1. Sn₃Te₂ (P2₁/m): DFT-HSE06 calculated energy band gap 0.0 eV